Relaxed structures from a DFT study of an N dangling bond (backed by three Ga) near the interface of Al2SiO5 on GaN(0001)

They can include metastable forms and reference structures, such as a clean host or a free molecule. Learned potentials proposed many of the starting structures, and made any amorphous part.

A reaction's end (Al30Ga75H5N75O76Si15, charge +1), relaxed in r2SCAN:
276
Lattice="11.4785 0 0 -0.4415 11.47 0 0.5053 -0.5656 23.5528" pbc="T T T"
N 7.258 8.592 0.011
N 1.026 10.139 0.046
N 0.485 1.666 0.077
N 2.702 3.962 0.137
N 8.094 5.553 0.076
N 10.315 7.846 0.067
N 9.407 10.872 0.075
N 3.611 0.943 0.211
N 4.964 6.276 0.326
Ga 8.488 0.734 0.492
Ga 5.387 1.485 0.473
Ga 7.598 3.731 0.566
Ga 9.896 6.011 0.635
Ga 6.755 6.84 0.65
Ga 3.613 7.583 0.589
Ga 5.899 9.851 0.571
Ga 2.838 10.606 0.608
Ga 2.266 2.172 0.72
Ga 10.712 3.005 0.67
Ga 4.491 4.46 0.67
Ga 1.441 5.306 0.671
Ga 0.608 8.346 0.679
Ga 8.957 9.084 0.712
Ga -0.307 11.382 0.726
N 8.492 0.694 2.478
N 5.429 1.452 2.504
N 7.617 3.749 2.532
N 5.872 9.883 2.533
N 10.703 2.986 2.611
N 4.517 4.496 2.631
N 1.44 5.306 2.615
N 9.839 6.045 2.583
N 6.75 6.819 2.612
N 3.627 7.579 2.58
N 0.573 8.339 2.606
N 8.961 9.103 2.63
N 2.77 10.612 2.589
N -0.329 11.379 2.643
N 2.291 2.205 2.663
Ga 6.743 0.191 3.178
Ga 3.662 0.933 3.195
Ga 8.925 2.469 3.186
Ga 5.862 3.221 3.191
Ga 2.743 3.998 3.241
Ga 11.152 4.771 3.236
Ga 8.068 5.524 3.207
Ga 4.965 6.3 3.199
Ga 10.284 7.824 3.245
Ga 7.18 8.608 3.226
Ga 4.107 9.36 3.204
Ga 9.366 10.9 3.228
Ga 0.53 1.7 3.272
Ga 1.886 7.072 3.265
Ga 1.014 10.119 3.259
N 6.731 0.183 5.139
N 8.931 2.465 5.141
N 5.842 3.231 5.145
N 3.64 0.933 5.165
N 0.541 1.696 5.214
N 2.748 3.993 5.189
N 11.149 4.764 5.177
N 8.055 5.529 5.158
N 4.957 6.298 5.152
N 1.877 7.069 5.203
N 10.274 7.834 5.188
N 7.167 8.598 5.17
N 4.086 9.357 5.161
N 0.995 10.124 5.202
N 9.371 10.891 5.174
Ga 11.577 -0.09 5.845
Ga 8.492 0.692 5.804
Ga 5.399 1.451 5.79
Ga 2.317 2.203 5.826
Ga 10.692 2.98 5.803
Ga 7.61 3.739 5.782
Ga 4.52 4.515 5.79
Ga 1.433 5.278 5.818
Ga 9.825 6.043 5.795
Ga 6.718 6.806 5.789
Ga 3.651 7.574 5.817
Ga 0.559 8.347 5.846
Ga 8.935 9.104 5.812
Ga 5.841 9.871 5.808
Ga 2.762 10.624 5.834
N 5.384 1.459 7.736
N 10.695 2.978 7.749
N 7.601 3.735 7.73
N 4.503 4.514 7.737
N 9.829 6.041 7.733
N 6.705 6.803 7.735
N 11.566 -0.098 7.805
N 8.496 0.688 7.751
N 2.304 2.202 7.791
N 1.434 5.28 7.759
N 3.644 7.567 7.757
N 0.565 8.358 7.794
N 8.93 9.094 7.761
N 5.829 9.87 7.757
N 2.748 10.614 7.797
Ga 8.049 5.536 8.322
Ga 6.719 0.196 8.361
Ga 3.641 0.922 8.419
Ga 0.52 1.695 8.403
Ga 8.934 2.472 8.385
Ga 5.821 3.247 8.369
Ga 2.75 4.005 8.399
Ga 11.148 4.76 8.369
Ga 4.943 6.285 8.412
Ga 1.887 7.064 8.408
Ga 10.272 7.825 8.382
Ga 7.156 8.584 8.384
Ga 4.072 9.331 8.442
Ga 9.347 10.869 8.436
Ga 0.988 10.137 8.485
N 8.063 5.546 10.246
N 6.708 0.222 10.284
N 8.938 2.487 10.343
N 5.806 3.262 10.31
N 11.157 4.753 10.315
N 1.887 7.059 10.339
N 10.298 7.811 10.317
N 7.139 8.571 10.326
N 3.633 0.915 10.386
N 0.494 1.687 10.365
N 2.731 4.004 10.361
N 4.928 6.263 10.366
N 4.067 9.301 10.391
N 9.3 10.856 10.407
N 0.969 10.165 10.498
Ga 5.398 1.464 10.942
Ga 2.278 2.204 10.885
Ga 7.587 3.79 10.858
Ga 9.821 6.037 10.863
Ga 6.707 6.777 10.899
Ga 5.837 9.885 10.926
Ga 8.437 0.711 10.977
Ga 10.689 3.002 10.976
Ga 4.492 4.507 11.036
Ga 1.424 5.299 10.96
Ga 0.57 8.32 10.969
Ga 8.908 9.021 11.023
Ga 11.475 -0.071 11.055
Ga 3.631 7.527 11.125
Ga 2.804 10.593 11.111
H 9.049 8.699 12.509
O 5.974 10.354 12.64
O 2.218 2.08 12.746
O 7.551 3.819 12.704
O 9.77 5.666 12.706
O 6.808 6.393 12.683
O 8.343 1.07 12.848
O 5.448 1.81 12.801
O 1.157 5.461 12.85
O 0.912 8.176 12.794
O 11.062 0.354 12.904
O 11.083 3.147 12.879
O 4.145 4.156 12.891
O 3.536 7.086 12.902
O 3.268 10.438 12.88
Al 7.105 2.25 13.415
Al 0.593 1.763 13.496
Al 11.125 4.822 13.476
Al 8.165 5.427 13.5
Al 3.855 2.239 13.584
Al 2.1 6.683 13.78
Al 9.488 0.155 13.905
O 8.1 10.074 14.047
Si 6.415 10.062 14.126
Si 0.505 8.835 14.221
Al 6.324 7.032 14.288
Si 4.233 4.769 14.417
O 1.285 10.234 14.438
Si 2.832 10.804 14.367
O 10.452 8.914 14.545
O 3.459 0.901 14.648
O 8.103 7.031 14.614
O 5.896 8.632 14.641
O 5.505 5.604 14.85
O 8.684 4.466 14.878
Al 8.791 8.626 14.897
O 2.882 5.491 15.048
O 7.118 2.323 15.094
O 4.059 3.254 15.111
O 1.108 7.549 15.115
O 6.451 -0.315 15.213
O 0.735 1.679 15.167
O 11.161 5.212 15.253
O 9.716 0.676 15.509
O 3.498 10.253 15.818
Si 9.726 4.715 16.004
Al 0.943 0.724 16.526
Al 11.528 6.723 16.453
O 8.523 9.167 16.486
Si 6.631 2.399 16.572
Al 5.519 -0.352 16.65
Al 3.506 2.357 16.67
O 5.242 1.507 16.841
O 10.057 3.314 16.803
O 1.73 3.461 16.857
Al 2.71 5.002 16.881
O 9.673 6.074 16.935
O 0.66 10.486 16.872
Al 9.434 1.335 17.033
O 2.591 0.906 17.217
O 6.529 3.872 17.169
Al 2.561 10.581 17.345
O 1.431 6.142 17.413
O 3.857 6.561 17.484
O 11.082 8.075 17.486
O 7.729 1.63 17.582
Al 11.681 3.196 17.619
O 6.733 6.796 17.558
O 3.904 3.834 17.717
O 11.271 1.359 17.872
Si 8.103 9.691 17.903
O 6.503 10.171 17.884
Si 0.324 9.364 18.015
O 9.35 -0.307 18.248
Al 8.433 6.741 18.174
Si 5.296 6.874 18.238
O 1.972 9.004 18.183
O 4.118 10.751 18.184
Al 2.432 7.283 18.394
Al 5.456 4.008 18.507
O 8.381 8.41 18.886
O 11.32 4.158 19.02
O 4.869 8.185 19.09
Al 5.282 9.884 19.136
O 11.209 10.175 19.244
Al 10.724 0.143 19.276
O 8.804 5.331 19.274
O 5.36 5.595 19.331
H 3.084 1.322 19.447
O 9.217 2.59 19.423
Al 7.56 1.894 19.452
Si 9.811 4.138 19.616
O 6.167 2.936 19.685
H 3.696 1.377 19.863
O 2.224 6.909 20.021
O 7.34 0.318 20.195
O 10.692 0.934 20.913
O 5.447 9.992 20.942
Al 5.625 6.009 21.036
O 10.224 3.874 21.244
O 1.724 -0.377 21.299
O 9.459 7.244 21.301
O 6.38 7.543 21.264
O 7.734 2.397 21.386
O 1.425 2.583 21.353
O 2.408 4.707 21.352
O 0.3 8.629 21.445
O 2.975 9.071 21.353
O 8.111 9.82 21.354
Al 9.484 2.22 21.54
O 4.632 2.55 21.494
O 0.434 6.053 21.493
Si 2.429 6.339 21.511
Si 6.838 10.788 21.456
Si 6.202 3.026 21.604
Al 0.527 4.234 21.63
O 4.104 6.691 21.59
Al 7.993 8.108 21.644
Al 4.627 8.494 21.639
O 6.374 4.641 21.68
Al 0.841 0.995 21.772
Al 3.078 3.164 21.844
Si 1.559 9.61 21.825
Si 10.94 7.311 21.87
H 8.585 5.021 22.609
H 9.913 10.235 22.608
N 7.207 -0.349 23.235
N 9.497 1.948 23.436
N 2.345 6.534 23.402
N 6.327 2.715 23.479
N 11.716 4.183 23.545
N 4.663 8.765 23.529

A reaction's end (Al30Ga75H5N75O76Si15, charge +1), relaxed in r2SCAN:
276
Lattice="11.4785 0 0 -0.4415 11.47 0 0.5053 -0.5656 23.5528" pbc="T T T"
N 3.572 0.918 0.017
N 0.479 1.658 0.038
N 7.217 8.622 0.037
N 0.986 10.135 0.036
N 2.697 3.951 0.059
N 8.074 5.563 0.059
N 10.262 7.863 0.052
N 9.368 10.877 0.063
Ga 8.445 0.723 0.515
Ga 5.386 1.459 0.473
Ga 7.6 3.734 0.483
Ga 10.695 3.006 0.638
Ga 4.5 4.506 0.551
Ga 1.404 5.299 0.626
Ga 9.875 6.017 0.603
Ga 6.698 6.837 0.616
Ga 3.63 7.511 0.564
Ga 5.834 9.85 0.56
Ga 2.801 10.532 0.613
Ga 2.229 2.192 0.699
Ga 0.56 8.334 0.657
Ga 8.918 9.089 0.719
Ga -0.345 11.381 0.713
N 5.39 1.454 2.443
N 8.468 0.687 2.484
N 7.585 3.735 2.456
N 4.518 4.483 2.507
N 3.614 7.547 2.536
N 5.837 9.88 2.527
N 2.289 2.194 2.61
N 10.691 2.98 2.58
N 1.431 5.292 2.568
N 9.825 6.039 2.558
N 6.719 6.811 2.565
N 0.557 8.331 2.585
N 8.94 9.102 2.633
N 2.754 10.616 2.556
N -0.35 11.38 2.626
Ga 6.709 0.187 3.162
Ga 3.642 0.927 3.192
Ga 8.906 2.472 3.157
Ga 5.838 3.224 3.152
Ga 2.754 3.996 3.19
Ga 11.141 4.767 3.21
Ga 8.042 5.522 3.16
Ga 4.951 6.278 3.166
Ga 1.877 7.059 3.236
Ga 10.266 7.817 3.23
Ga 7.149 8.596 3.203
Ga 4.08 9.334 3.182
Ga 0.996 10.114 3.238
Ga 9.347 10.897 3.228
Ga 0.522 1.701 3.252
N 6.716 0.187 5.12
N 3.634 0.934 5.145
N 8.922 2.472 5.114
N 5.836 3.233 5.105
N 2.75 3.993 5.142
N 8.048 5.523 5.119
N 4.949 6.285 5.119
N 4.071 9.348 5.139
N 0.538 1.7 5.191
N 11.146 4.763 5.152
N 1.869 7.063 5.176
N 10.267 7.83 5.173
N 7.156 8.594 5.151
N 0.987 10.123 5.18
N 9.364 10.895 5.168
Ga 11.573 -0.086 5.829
Ga 8.48 0.697 5.785
Ga 5.394 1.459 5.775
Ga 2.313 2.214 5.807
Ga 10.685 2.982 5.784
Ga 7.599 3.741 5.763
Ga 4.515 4.51 5.774
Ga 1.434 5.272 5.795
Ga 9.816 6.037 5.772
Ga 6.711 6.798 5.761
Ga 3.647 7.564 5.794
Ga 0.555 8.343 5.826
Ga 8.924 9.102 5.792
Ga 5.83 9.869 5.785
Ga 2.757 10.62 5.815
N 8.494 0.697 7.735
N 5.385 1.47 7.72
N 10.697 2.985 7.734
N 7.601 3.74 7.717
N 4.508 4.516 7.725
N 1.439 5.277 7.741
N 9.83 6.042 7.716
N 6.708 6.799 7.711
N 3.652 7.562 7.739
N 8.934 9.101 7.74
N 5.831 9.873 7.737
N 11.57 -0.087 7.79
N 2.308 2.213 7.774
N 0.571 8.36 7.777
N 2.752 10.621 7.777
Ga 6.716 0.201 8.342
Ga 8.052 5.54 8.315
Ga 3.643 0.93 8.402
Ga 0.526 1.706 8.39
Ga 8.936 2.482 8.372
Ga 5.825 3.253 8.367
Ga 2.758 4.011 8.397
Ga 11.154 4.767 8.359
Ga 4.954 6.285 8.409
Ga 1.895 7.061 8.388
Ga 10.274 7.83 8.36
Ga 7.161 8.581 8.356
Ga 4.074 9.33 8.417
Ga 9.349 10.877 8.415
Ga 0.992 10.143 8.463
N 8.074 5.556 10.246
N 6.706 0.229 10.27
N 8.95 2.502 10.336
N 5.818 3.27 10.317
N 11.174 4.768 10.316
N 1.905 7.062 10.322
N 10.305 7.823 10.296
N 7.157 8.57 10.292
N 3.641 0.928 10.369
N 0.509 1.707 10.357
N 2.751 4.015 10.371
N 4.953 6.265 10.374
N 4.074 9.304 10.369
N 9.312 10.877 10.389
N 0.982 10.18 10.476
Ga 5.402 1.471 10.941
Ga 2.293 2.213 10.888
Ga 7.601 3.801 10.861
Ga 9.833 6.054 10.854
Ga 6.728 6.793 10.914
Ga 0.582 8.331 10.932
Ga 5.851 9.879 10.88
Ga 11.49 -0.054 11.033
Ga 8.437 0.723 10.95
Ga 10.702 3.017 10.976
Ga 1.443 5.312 10.964
Ga 8.916 9.039 11.006
Ga 4.508 4.513 11.059
Ga 3.647 7.533 11.113
Ga 2.819 10.603 11.089
H 9.065 8.762 12.498
O 6.084 10.248 12.6
O 7.57 3.846 12.714
O 9.8 5.699 12.709
O 6.888 6.47 12.719
O 0.95 8.187 12.736
O 8.328 1.083 12.827
O 5.457 1.821 12.806
O 2.244 2.1 12.754
O 3.35 10.508 12.848
O 11.092 0.388 12.888
O 11.107 3.182 12.891
O 1.22 5.463 12.881
O 3.6 7.101 12.897
O 4.182 4.169 12.952
Al 7.107 2.271 13.425
Al 0.617 1.795 13.51
Al 11.157 4.864 13.479
Al 8.201 5.447 13.508
Al 3.874 2.26 13.614
Al 9.508 0.189 13.847
Al 2.215 6.645 13.811
Si 6.48 10.072 14.109
O 8.17 10.099 14.088
Si 0.582 8.834 14.164
Al 6.399 7.079 14.344
Si 2.881 10.826 14.336
O 1.338 10.245 14.369
Si 4.329 4.763 14.487
O 10.538 8.841 14.532
O 3.469 0.918 14.671
O 8.162 7.097 14.707
O 5.96 8.676 14.721
O 8.758 4.497 14.887
O 5.613 5.606 14.871
Al 8.887 8.689 14.993
O 6.459 -0.238 15.105
O 7.094 2.465 15.104
O 2.999 5.509 15.142
O 1.251 7.581 15.075
O 0.8 1.767 15.188
O 4.136 3.249 15.181
O 11.182 5.335 15.261
O 9.751 0.847 15.387
O 3.545 10.253 15.779
Si 9.755 4.85 16.027
Al 0.186 6.786 16.385
Al 1.054 0.825 16.55
O 8.821 9.448 16.533
Si 6.689 2.394 16.609
Al 5.165 11.023 16.593
Al 9.56 1.684 16.811
Al 3.669 2.346 16.76
O 10.149 3.448 16.84
O 0.749 10.563 16.807
O 5.343 1.457 16.885
O 1.784 3.517 17.015
Al 2.823 5.016 17.023
O 9.637 6.123 17.008
O 2.677 0.953 17.297
Al 2.629 10.6 17.319
O 6.624 3.787 17.381
O 1.474 6.158 17.426
O 11.163 8.119 17.377
O 7.881 1.576 17.463
O 6.681 6.712 17.729
O 6.508 10.045 17.669
O 11.239 1.396 17.826
Al 0.261 3.273 17.759
O 4.035 3.789 17.839
O 3.873 6.545 17.775
Si 0.37 9.418 17.915
Si 8.134 9.71 17.924
O 4.171 10.708 18.142
O 2.002 9.038 18.154
Al 8.391 6.678 18.263
Al 2.377 7.315 18.469
O 9.146 -0.311 18.629
Si 5.323 6.826 18.557
Al 5.572 3.934 18.745
O 8.367 8.379 18.826
Al 5.418 9.994 19.118
O 11.228 10.213 19.135
Al 10.717 0.153 19.233
O 11.285 4.08 19.227
Al 7.709 1.409 19.328
O 8.787 5.269 19.324
O 4.991 8.254 19.315
O 9.167 2.496 19.492
O 5.419 5.514 19.597
Si 9.712 4.046 19.714
O 6.734 -0.037 19.826
O 6.434 2.647 19.841
O 2.009 7.008 20.084
O 10.835 0.858 20.882
O 8.063 1.126 21.248
O 4.522 3.134 21.168
O 7.906 9.872 21.248
O 5.212 10.055 21.201
O 1.88 -0.377 21.286
O 1.416 2.575 21.283
O 10.072 3.741 21.336
O 2.189 4.783 21.303
O 9.334 7.397 21.291
H 4.403 10.568 21.339
Si 7.323 -0.392 21.438
O 11.596 6.023 21.424
O 6.305 7.506 21.377
O 0.218 8.673 21.444
O 2.944 9.006 21.384
Al 9.571 1.987 21.527
Si 6.119 3.092 21.468
Al 0.381 4.263 21.548
O 6.835 4.52 21.492
Al 5.683 5.852 21.51
Si 2.406 6.384 21.506
O 4.04 6.616 21.482
Al 4.609 8.345 21.577
Al 0.93 0.971 21.733
Al 7.872 8.195 21.694
Al 2.95 3.312 21.782
Si 10.816 7.351 21.842
Si 1.527 9.575 21.819
H 3.924 0.369 22.561
H 8.556 5.027 22.592
H 9.892 10.239 22.596
N 6.319 2.627 23.215
N 7.165 -0.367 23.283
N 9.482 1.92 23.429
N 2.296 6.532 23.361
N 11.688 4.175 23.501
N 5.476 5.694 23.505
N 4.612 8.707 23.515

A reaction's end (Al30Ga75H5N75O76Si15, charge +1), relaxed in r2SCAN:
276
Lattice="11.4785 0 0 -0.4415 11.47 0 0.5053 -0.5656 23.5528" pbc="T T T"
N 3.593 0.94 0.027
N 10.298 7.856 0.05
N 7.243 8.611 0.021
N 1.022 10.151 0.03
N 0.468 1.681 0.057
N 2.69 3.984 0.059
N 8.073 5.564 0.069
N 9.392 10.881 0.067
Ga 8.464 0.738 0.5
Ga 5.392 1.508 0.505
Ga 7.567 3.744 0.549
Ga 3.641 7.544 0.538
Ga 10.68 3.024 0.643
Ga 4.504 4.527 0.58
Ga 1.408 5.293 0.638
Ga 9.872 6.009 0.611
Ga 6.695 6.834 0.618
Ga 5.852 9.841 0.551
Ga 2.844 10.582 0.616
Ga 2.248 2.213 0.685
Ga 0.595 8.334 0.665
Ga 8.936 9.091 0.717
Ga -0.332 11.404 0.728
N 8.476 0.695 2.474
N 5.4 1.453 2.477
N 7.599 3.749 2.51
N 4.509 4.508 2.544
N 3.618 7.572 2.522
N 5.847 9.885 2.511
N 2.296 2.203 2.605
N 10.691 2.991 2.584
N 1.427 5.303 2.577
N 9.829 6.048 2.56
N 6.723 6.818 2.569
N 0.568 8.343 2.583
N 8.951 9.106 2.627
N 2.764 10.626 2.554
N -0.338 11.385 2.632
Ga 6.719 0.192 3.167
Ga 3.649 0.939 3.201
Ga 8.912 2.476 3.174
Ga 5.835 3.239 3.164
Ga 2.753 4.006 3.2
Ga 11.142 4.776 3.22
Ga 8.046 5.534 3.18
Ga 4.949 6.296 3.172
Ga 1.889 7.069 3.236
Ga 10.276 7.823 3.232
Ga 7.158 8.599 3.202
Ga 4.087 9.345 3.184
Ga 1.009 10.124 3.244
Ga 9.353 10.904 3.226
Ga 0.532 1.714 3.251
N 6.724 0.186 5.125
N 8.927 2.469 5.126
N 5.836 3.237 5.118
N 8.051 5.532 5.134
N 4.949 6.297 5.126
N 7.161 8.6 5.15
N 4.076 9.356 5.14
N 3.634 0.937 5.153
N 0.541 1.701 5.191
N 2.745 3.995 5.152
N 11.146 4.766 5.159
N 1.873 7.068 5.175
N 10.273 7.835 5.173
N 0.993 10.126 5.183
N 9.369 10.895 5.166
Ga 11.577 -0.084 5.832
Ga 8.486 0.695 5.793
Ga 5.397 1.461 5.777
Ga 2.314 2.215 5.814
Ga 10.689 2.983 5.79
Ga 7.601 3.743 5.765
Ga 4.514 4.516 5.773
Ga 1.435 5.277 5.799
Ga 9.82 6.043 5.78
Ga 6.712 6.806 5.767
Ga 3.647 7.572 5.8
Ga 0.56 8.346 5.832
Ga 8.929 9.104 5.796
Ga 5.835 9.871 5.791
Ga 2.761 10.624 5.823
N 8.499 0.69 7.74
N 5.385 1.465 7.722
N 10.699 2.98 7.737
N 7.603 3.737 7.717
N 4.505 4.515 7.723
N 1.438 5.279 7.744
N 9.833 6.042 7.72
N 6.706 6.801 7.716
N 3.647 7.567 7.742
N 8.934 9.095 7.747
N 5.829 9.871 7.742
N 11.57 -0.094 7.795
N 2.307 2.207 7.779
N 0.571 8.36 7.782
N 2.751 10.617 7.785
Ga 6.718 0.199 8.344
Ga 8.053 5.537 8.309
Ga 3.644 0.925 8.409
Ga 0.525 1.699 8.395
Ga 8.937 2.477 8.373
Ga 5.824 3.251 8.361
Ga 2.755 4.008 8.393
Ga 11.153 4.763 8.36
Ga 4.947 6.284 8.401
Ga 1.892 7.061 8.396
Ga 10.277 7.826 8.369
Ga 7.158 8.582 8.362
Ga 4.073 9.33 8.43
Ga 9.351 10.87 8.425
Ga 0.993 10.139 8.476
N 8.074 5.549 10.236
N 6.712 0.227 10.267
N 8.948 2.491 10.334
N 5.815 3.266 10.309
N 11.168 4.755 10.312
N 1.9 7.055 10.331
N 10.31 7.813 10.307
N 7.148 8.569 10.302
N 3.641 0.916 10.379
N 0.504 1.692 10.36
N 2.742 4.005 10.363
N 4.939 6.261 10.359
N 4.071 9.3 10.384
N 9.31 10.857 10.404
N 0.982 10.168 10.494
Ga 5.405 1.467 10.935
Ga 2.289 2.204 10.885
Ga 7.598 3.795 10.852
Ga 9.831 6.039 10.857
Ga 6.718 6.779 10.889
Ga 5.848 9.883 10.895
Ga 11.487 -0.066 11.047
Ga 8.44 0.714 10.96
Ga 10.699 3.005 10.976
Ga 4.502 4.508 11.042
Ga 1.434 5.299 10.961
Ga 0.585 8.321 10.954
Ga 8.912 9.019 11.009
Ga 3.644 7.523 11.118
Ga 2.819 10.595 11.116
H 9.029 8.665 12.492
O 6.018 10.336 12.607
O 7.569 3.829 12.702
O 9.788 5.672 12.706
O 6.834 6.407 12.677
O 8.348 1.081 12.832
O 5.455 1.813 12.8
O 2.239 2.078 12.75
O 0.968 8.178 12.773
O 11.089 0.366 12.904
O 11.101 3.155 12.886
O 4.158 4.163 12.914
O 1.184 5.455 12.865
O 3.574 7.077 12.901
O 3.306 10.473 12.888
Al 7.113 2.259 13.408
Al 0.615 1.773 13.51
Al 11.138 4.83 13.486
Al 8.184 5.428 13.505
Al 3.868 2.241 13.598
Al 2.146 6.666 13.785
Al 9.507 0.181 13.879
O 8.144 10.091 14.027
Si 6.455 10.078 14.096
Si 0.558 8.826 14.199
Al 6.345 7.049 14.278
Si 4.276 4.771 14.443
Si 2.874 10.812 14.385
O 10.502 8.873 14.507
O 1.338 10.213 14.456
O 8.122 7.033 14.619
O 5.941 8.655 14.64
O 3.468 0.911 14.679
O 8.738 4.48 14.889
O 5.552 5.609 14.854
Al 8.834 8.627 14.851
O 7.124 2.4 15.082
O 4.098 3.255 15.133
O 2.936 5.502 15.101
O 1.165 7.545 15.103
O 6.48 -0.274 15.155
O 0.785 1.722 15.184
O 11.182 5.25 15.268
O 9.729 0.75 15.462
O 3.557 10.281 15.847
Si 9.751 4.763 16.033
Al 0.077 6.759 16.425
O 8.633 9.197 16.441
Al 5.619 -0.386 16.641
Al 1.07 0.855 16.584
Si 6.686 2.445 16.574
Al 3.672 2.365 16.716
O 5.329 1.511 16.844
O 10.084 3.386 16.886
Al 2.741 4.997 16.932
O 0.758 10.599 16.89
Al 9.493 1.369 16.999
O 1.715 3.509 16.974
O 9.692 6.127 16.959
O 6.596 3.897 17.222
O 2.697 0.99 17.313
O 1.441 6.156 17.428
O 11.175 8.145 17.433
Al 2.659 10.653 17.388
O 7.788 1.62 17.534
Al 11.682 3.256 17.738
O 3.985 3.873 17.728
O 3.888 6.635 17.693
O 6.694 6.805 17.752
Si 8.146 9.698 17.838
O 6.531 10.124 17.754
O 11.295 1.403 17.896
Si 0.387 9.442 17.977
O 9.366 -0.284 18.233
Al 8.421 6.755 18.218
O 2.027 9.065 18.2
O 4.212 10.806 18.217
Al 2.392 7.32 18.371
Si 5.305 6.911 18.538
Al 5.535 4.079 18.586
O 8.434 8.453 18.852
O 11.304 4.121 19.209
Al 5.453 10.086 19.218
O 11.253 10.208 19.229
Al 10.743 0.157 19.253
O 8.804 5.333 19.272
O 4.958 8.314 19.329
Al 7.525 1.73 19.38
O 9.144 2.562 19.48
O 6.182 2.815 19.633
O 5.349 5.584 19.554
Si 9.728 4.112 19.675
O 7.088 0.071 19.95
O 2.128 7.126 20.073
H 2.54 8.313 20.524
O 10.672 0.914 20.904
O 5.34 10.044 21.093
O 2.354 4.725 21.204
O 2.873 9.068 21.215
O 1.759 -0.321 21.304
O 7.642 1.95 21.345
O 1.401 2.587 21.294
O 10.091 3.854 21.307
O 9.423 7.292 21.283
O 6.37 7.476 21.34
O 8.035 9.854 21.335
O 4.599 2.581 21.412
O 0.384 6.069 21.448
O 0.25 8.669 21.441
Al 9.415 2.159 21.531
Si 6.227 2.922 21.512
Al 0.445 4.229 21.526
O 6.686 4.466 21.489
Al 5.655 5.857 21.503
Si 2.389 6.317 21.52
O 4.028 6.709 21.497
Al 4.706 8.418 21.513
Si 6.76 10.818 21.48
Al 7.954 8.133 21.673
Al 0.806 1.025 21.763
Al 3.047 3.204 21.769
Si 1.466 9.664 21.85
Si 10.897 7.326 21.86
H 4.061 0.389 22.56
H 8.544 5.005 22.602
H 9.89 10.247 22.6
N 7.183 -0.334 23.252
N 9.464 1.945 23.423
N 6.309 2.701 23.415
N 2.317 6.522 23.362
N 11.692 4.187 23.481
N 5.469 5.726 23.511
N 4.617 8.75 23.454
